- (031) YMgCo₂Ni₂ surface in Imm2, #44: r2SCAN surface energy 1.8 J/m2